When the (11-20) surface of RhCu2Al3 [P-3m1] (6.3 Å film) is calculated with HISS, the E_vac − E_F is 4.9 eV. We ran N12 on a (100)-oriented La₂Rh₂In₃ surface [C2/m, no. 12] (4.7 Å film) and found that its E_vac − E_F is 2.3 eV. We ran HISS on a (100)-oriented PdIn surface [C2/m, no. 12] (12.2 Å film) and found that its E_vac − E_F is 4.3 eV. When the (010) surface of SrCaAg3 [Cmcm] (13.9 Å film) is calculated with PBEsol, the E_vac − E_F is 2.9 eV. We ran v2-sregTM on a (101)-oriented Sr₂Ag surface [I4/mcm, no. 140] (15.8 Å film) and found that its E_vac − E_F is 2.6 eV. When a (101̄0)-oriented Ta₆Mo surface [R3̄, no. 148] (10.5 Å film) is calculated with HSE06, the E_vac − E_F is 4.4 eV. When a (110)-oriented CaYPt₂ surface [Fm3̄m, no. 225] (9.7 Å film) is calculated with PBEsol, the E_vac − E_F is 3.1 eV. When a (100)-oriented HfTa₆Mo₂ surface [C2/m, no. 12] (9.8 Å film) is calculated with SCAN+rVV10, the E_vac − E_F is 4.0 eV.